According to MACE-MPA-0+D3(BJ) (machine-learned potential), LiH4AsCO3 (space group P21/c) has a volume of 10.9 Å³/atom.